Simulation summary

- monoclinic zirconium(IV) oxide in P21/c, Ru(i) defect: r2SCAN meta-GGA (remark: the spin is unsure; a lower state may be missing) local moment on the Ru atom (charge +4, in its PAW sphere) 1.41 μB, local moment on the Ru atom (charge +3, in its PAW sphere) 0.79 μB, local moment on the Ru atom (charge +1, in its PAW sphere) 0.87 μB
- Pb2ZrTiO6 in R3m, interstitial Ru: r2SCAN meta-GGA (remark: the spin is unsure; a lower state may be missing; this charge state isn't settled) local moment on the Ru atom (charge +5, in its PAW sphere) 1.95 μB, local moment on the Ru atom (charge +4, in its PAW sphere) 1.45 μB, local moment on the Ru atom (charge +1, in its PAW sphere) 0.59 μB
- anosovite-type tritantalum pentanitride, Ru(Ta) defect, occupying 8f with 6 N neighbours at an average 2.09 Å: r2SCAN meta-GGA (remark: the spin is unsure) local moment on the Ru atom (charge 0, in its PAW sphere) 1.87 μB, local moment on the Ru atom (charge -1, in its PAW sphere) 1.38 μB, local moment on the Ru atom (charge -2, in its PAW sphere) 0.74 μB
- α-aluminum(III) oxide in R-3c, Ru(Al) defect: r2SCAN meta-GGA (remark: the spin is unsure) local moment on the Ru atom (charge +1, in its PAW sphere) 1.58 μB, local moment on the Ru atom (charge 0, in its PAW sphere) 0.86 μB